Computed values

formula	symmetry	theory	remark	formation enthalpy [eV atom⁻¹]
ScIn2Se4	R-3m	PET-OMat-S (machine-learned potential)	doubtful: it includes the strain energy of another functional's geometry	-0.9